According to GGA-PBE, ordered Li<sub>2</sub>Mg<sub>0.25</sub>Hg<sub>0.75</sub>Co (P-42m) has a ΔE<sub>f</sub> of 0.10 eV atom⁻¹.
According to PET-OMAD-S+D3(BJ) (machine-learned potential), InSbSeTe<sub>2</sub> (P2<sub>1</sub>/m) has a ΔE<sub>f</sub> of -0.26 eV atom⁻¹.
At the GGA-PBEsol level, CuAgInGaO<sub>4</sub> (P3m1) (remark: doubtful: it includes the strain energy of another functional's geometry) shows a ΔE<sub>f</sub> of -1.20 eV atom⁻¹.
At the GGA-PBE level, In3AlAsSb3 (Pmm2) shows a ΔE<sub>f</sub> of -0.15 eV atom⁻¹.
According to optB88-vdW, PbCaRu<sub>2</sub>O<sub>6</sub> (I-42m) has a ΔE<sub>f</sub> of -1.71 eV atom⁻¹.
At the PBE+D3(BJ) level, ordered Sn<sub>0.5</sub>Ge<sub>0.5</sub>S<sub>0.5</sub>Se<sub>1.5</sub> (Pm) shows a ΔE<sub>f</sub> of -0.29 eV atom⁻¹.
According to SCAN, Sb<sub>3</sub>AgSn (Cm) (remark: doubtful: it includes the strain energy of another functional's geometry) has a ΔE<sub>f</sub> of 0.22 eV atom⁻¹.
According to PET-MAD-S 1.6 (machine-learned potential), ordered Hf<sub>0.5</sub>Zr<sub>0.5</sub>N (P-6m2) has a ΔE<sub>f</sub> of -1.95 eV atom⁻¹.
At the MACE-MPA-0+D3(BJ) (machine-learned potential) level, TiSn3S5Se3 (Pm) shows a ΔE<sub>f</sub> of -0.67 eV atom⁻¹.
At the optB86b-vdW level, W3Mn3B4 (Amm2) (remark: doubtful: it includes the strain energy of another functional's geometry) shows a ΔE<sub>f</sub> of -0.41 eV atom⁻¹.
According to LDA, SrSnZr<sub>2</sub>O<sub>6</sub> (P4/mmm) (remark: doubtful: it includes the strain energy of another functional's geometry) has a ΔE<sub>f</sub> of -3.12 eV atom⁻¹.
At the r²SCAN level, GeTiO4 (P21/c) shows a ΔE<sub>f</sub> of -2.53 eV atom⁻¹.
At the optB88-vdW level, ordered SnS<sub>0.5</sub>Te<sub>0.25</sub>Se<sub>0.25</sub> (Pm) (remark: doubtful: it includes the strain energy of another functional's geometry) shows a ΔE<sub>f</sub> of -0.53 eV atom⁻¹.
At the MACE-MPA-0 (machine-learned potential) level, WNi<sub>3</sub>GeSi<sub>3</sub> (Pm) (remark: doubtful: it relaxed to a cell whose proportions differ from the given one's by over 8%) shows a ΔE<sub>f</sub> of -0.29 eV atom⁻¹.
At the PW91 level, ordered In<sub>0.5</sub>Ga<sub>0.25</sub>Al<sub>0.25</sub>N (I-4) shows a ΔE<sub>f</sub> of -0.58 eV atom⁻¹.
According to r²SCAN, tetragonal perovskite lead titanium oxide has a ΔE<sub>f</sub> of -2.60 eV atom⁻¹. When PbTiO3 (P4mm) is measured, the formation enthalpy is -1198.7 kJ/mol (macedonite, 298.15 K).
According to MACE-MPA-0 (machine-learned potential), zinc-blende aluminium phosphide (F-43m) has a ΔE<sub>f</sub> of -0.63 eV atom⁻¹. Experimentally, AlP (F-43m) has a formation enthalpy of -0.863 eV/atom (298 K).
According to LDA, cubic sodium tungsten bronze Na<sub>3</sub>W<sub>4</sub>O<sub>12</sub> (Im-3m) (remark: doubtful: it includes the strain energy of another functional's geometry) has a ΔE<sub>f</sub> of -2.58 eV atom⁻¹.
At the r²SCAN level, CuFeV<sub>4</sub>O<sub>12</sub> (P-1) (remark: doubtful: it includes the strain energy of another functional's geometry) shows a ΔE<sub>f</sub> of -2.21 eV atom⁻¹.
At the GGA-PBE level, ordered CdS<sub>0.125</sub>Se<sub>0.5</sub>Te<sub>0.375</sub> (P3m1) shows a ΔE<sub>f</sub> of -0.54 eV atom⁻¹.
At the PET-OMat-S (machine-learned potential) level, Au<sub>4</sub>CuAgSn<sub>6</sub> (P3m1) shows a ΔE<sub>f</sub> of -0.14 eV atom⁻¹.
At the rev-vdW-DF2 level, MnPtS<sub>4</sub> (P2/m) shows a ΔE<sub>f</sub> of -0.55 eV atom⁻¹.
According to MS2, TiTaSi<sub>4</sub> (Amm2) (remark: doubtful: it includes the strain energy of another functional's geometry) has a ΔE<sub>f</sub> of -0.28 eV atom⁻¹.
At the rev-vdW-DF2 level, GeSb2Te4 (I-4m2) shows a ΔE<sub>f</sub> of 0.00 eV atom⁻¹. In the lab, GeSb2Te4 (layered tetradymite-like, R-3m) shows a formation enthalpy of -79.14 kJ/mol, or -0.1172 eV/atom (298 K, silver-saturated, extrapolated from 455-505 K, EMF of galvanic cells).